{"compound": "bare Si0.5Ge0.5(100), with buckled dimers (p(2×2))", "system": "surface Ge atom (bonded to Si and 2 Ge, and to Hf of the adsorbate; 0.2 Å below the adsorbate-free surface's top heavy atom) beside intact adsorbed HfCp(NMe2)3, coverage 0.82 per nm²", "method": "r2SCAN+rVV10", "remark": "one random arrangement of the alloy; partly dissociated, with a bond stretched by over 18%; at best metastable, as a reacted form is lower", "length of the Ge–Si bond [Å]": 2.44, "shortest Ge-Ge bond distance [Å]": 2.48, "largest bond length d(Ge–Ge) [Å]": 2.50, "substrate–adsorbate bond distance d(Ge–Hf) [Å]": 3.01}